Sr2HfS4 (Pbca)
functional: HSE06
atomic volume: 26.0 Å³/atom